First-principles data

According to DFT (PBEsol), B-doped wurtzite Al₀.₆₇Sc₀.₃₃N with B on 8.33% of cation sites ((0001) film, equibiaxial strain +3%, one SQS realization, cell contents Al₂₈Sc₁₆B₄N₄₈) (remark: the same calculation in r2SCAN+rVV10 missed its lab check; functionals disagree widely) has an electromechanical coupling factor kt² of 41.5 %.